Calculated properties

At the HSE06 ΔSCF on r2SCAN+rVV10 geometries level, an F atom (bonded to C, and to Si of the surface) of intact adsorbed CHF3 on clean β-Si3N4(0001) slab (adsorption density 0.67 nm⁻²) (remark: not checked against measurements; the surface is metastable, as it has a lower form; at best metastable, as a reacted form is lower; less sure, as electrons probably drifted into a level that the hole pulls down) shows a F 1s core-level shift (CLS) from the line of F bound to C in gas-phase CHF3 of -0.62 eV. According to PBEsol on r2SCAN geometries, vacancy-mediated hafnium diffusion in AlRu in Pm-3m, #221 (initial configuration Hf on Ru site plus V(Ru), ground-state pair has Hf shifted to the Al site) (remark: not checked against measurements; the host rearranges differently round the pair and the lone vacancy) has an impurity–vacancy binding energy (positive if attractive) of 0.50 eV. At the harmonic transition-state theory on RPBE//rev-vdW-DF2 level, the reaction TaF5* + Si* → TaF4* + SiF* on Si-terminated TaSi2(10-12) precovered with 11.8 Si per nm² (1.53 nm² cell) (remark: the surface itself rearranges; the barrier may be too low, as DFT didn't follow the whole path; DFT didn't follow the whole path; may be too fast, as any rise to the separated fragments isn't counted) shows a log10 of the site-normalized forward rate constant in s⁻¹ at unit coverages, 200 °C of 2.5, a log10 of the site-normalized forward rate constant in s⁻¹ at unit coverages, 300 °C of 4.2 and a log10 of the site-normalized forward rate constant in s⁻¹ at unit coverages, 400 °C of 5.5. According to PBEsol on HSE06 geometries, the (F_O–Be_Ga) defect complex in beta-Ga2O3 (defect charge +1, electron spin 1/2, Ga site with 4 Ga–O bonds averaging 1.84 Å and O site with 3 O–Ga bonds averaging 1.91 Å, symmetry approx. C1) has a combined contribution of all beryllium atoms to the net spin magnetisation of 0.00 electrons, a combined contribution of all fluorine atoms to the net spin magnetisation of 0.01 electrons, a combined contribution of all gallium atoms to the net spin magnetisation of -0.02 electrons and a combined contribution of all oxygen atoms to the net spin magnetisation of 1.01 electrons. At the r2SCAN on r2SCAN+rVV10 geometries level, a C atom (bonded to 3 H and N; one of 3 alike) of intact adsorbed AlH3(NMe3) on bare Cu(111) slab (adsorption density 1.14 nm⁻²) (remark: at best metastable, as a reacted form is lower) shows a Q_Bader of C (ground state) of 0.29 e and a range of initial-state C 1s core-level shifts among like atoms (max − min) of 0.24 eV. At the HSE06 ΔSCF on r2SCAN+rVV10 geometries level, a C atom (in C9H24HfN3; bonded to 3 H and C; one of 3 alike) of the adsorbed product of the step O-H* + Hf(NEtMe)4 → O-Hf(NEtMe)3* + HNEtMe on hydroxyl-covered m-ZrO2(-111) with terminal OH at 2.3/nm², bridging OH at 2.3/nm² and H2O at 2.3/nm² (adsorption density 0.75 nm⁻²) (remark: its lab check passed, but had no case like this; the product may have lower forms) shows a C 1s binding energy (referenced to the vacuum level of the adsorbate-free surface, calibrated to one measured line) of 289.52 eV. At the hybrid DFT (HSE06) level, C on Si's site near the interface of nitrided SiO2 on the polar faces of 4H-SiC (3.2 Å into the 4H-SiC from interface 1, the Si face, (0001), of 4H-SiC against nitrided SiO2, at a site bonded to 4 C) (remark: one site in one model; this method missed its lab check; includes rebonding) shows an ε_vert(-1 → 0) − E_VBM of 4H-SiC of 2.12 eV, an E_relax after vertical transition (-1 → 0) of 0.61 eV and a mass-weighted atomic displacement on charge capture or emission, ΔQ (0/-1) of 4.8 amu^½ Å. At the r2SCAN on r2SCAN+rVV10 geometries level, one triplet O2 molecule in MgAl2O4 (amorphous) (most favorable site in one cell, center to nearest glass atom 2.22 Å before insertion, shortest contact after insertion 2.44 Å for O–O) (remark: not checked against measurements; a learned potential made the glass; the search can miss sites where the gas takes an electron or reacts) shows an E_sol (vs. free gas, < 0 if bound) of 1.64 eV. According to hybrid DFT (HSE06), a Ru_Zn center in ZnMgO2 in Pmc2_1, #26 (ordered alloy) has a nearest-neighbour Ru–O distance, charge state 0 of 2.08 angstrom and a Ru dopant offset from the lattice site at q = 0 of 0.19 angstrom. At the harmonic transition-state theory on rev-vdW-DF2 level, the reaction Cu(iPr-amd)* + H* → Cu* + HiPr-amd* on Al/Cu-terminated θ-CuAl2(101) (HiPr-amd: N,N'-diisopropylacetamidine, iPr-amd: N,N'-diisopropylacetamidinate) (remark: this method missed its lab check on barriers) shows a log10 of the site-normalized forward rate constant in s⁻¹ at unit coverages, 200 °C of -0.9, a log10 of the site-normalized forward rate constant in s⁻¹ at unit coverages, 300 °C of 1.6, a log10 of the site-normalized forward rate constant in s⁻¹ at unit coverages, 400 °C of 3.4 and a log₁₀(k_−1/s⁻¹), reverse step, per site with θ = 1 for each reacting adsorbate, T = 300 °C of 5.3. According to DFT (r2SCAN), Sr/Mo co-doped orthorhombic Pbcn HfO2 with 3.12% Sr and 3.12% Mo on the cation sites (fully relaxed, single Hf30SrMoO64 SQS) (remark: not checked against measurements) has an energy relative to the polar orthorhombic Pca2_1 phase of 7.1 meV per formula unit. At the r2SCAN+rVV10 level, a shorted capacitor of tetragonal (P4mm) PbTiO3 (001) between Ru-ended RuAl(001) electrodes (16 cation planes thick, ending in TiO2 below and PbO above, CsCl-type RuAl strained to fit the film, abrupt single-domain model, polarized toward the top interface) (remark: not checked against measurements; the electrode is strained by up to 8.0%) shows a fraction of the bulk out-of-plane polarization retained at the center of the film of 98 %. According to DFT-PBEsol, the band of the bend of OH bonded to Ga and In (the 4th highest in wavenumber of 4 such; one mode per cell) at the reacting site before the step O-H* + WF6 → O-WF5* + HF on a-InGaZnO4 with 6.9 surface OH sites per nm² (1.2 nm² surface cell) (remark: such values missed their lab check in r2SCAN+rVV10; one small patch, and a learned potential made the glass; less sure, as it couples to atoms that were held) has a harmonic vibrational wavenumber ν̃ of 406 cm⁻¹. According to hybrid DFT (HSE06), Be and Ge co-doped wurtzite GaN (16.7% and 16.7% of cation sites, respectively) (fully relaxed, single Ga32Be8Ge8N48 SQS) (remark: not checked against measurements) has a static relative permittivity εr normal to c at constant strain of 9.73 and a κ33 (static, fixed strain) of 10.71. According to harmonic transition-state theory on rev-vdW-DF2, Si2H6* → SiH3SiH2* + H* on Br-precovered, Si-terminated tetragonal MoSi2(112) (6.5 Br/nm²) (supercell area of 1.24 nm²) (remark: this method missed its lab check on clean surfaces' barriers; the surface itself rearranges; the layer rearranges into a higher form than its reference, and a lower one may exist; the layer has a lower arrangement that the search missed) has a log₁₀(k_−1/s⁻¹), reverse step, per site with θ = 1 for each reacting adsorbate, T = 300 °C of 3.8. According to HSE06 on r2SCAN+rVV10 geometries, polar orthorhombic (Pca21) HfO2 with La on 12.5% of the cation sites and compensating vacancies on 3.12% of the O sites (clamped to the polar phase's (001) plane at -2% biaxial strain, in its own lowest orientation, one quasi-random Hf28La4O62 cell) (remark: not checked against measurements; the polar phase is strongly distorted) has a relative energy with respect to the ferroelectric Pca2_1 film of -27.4 meV per formula unit.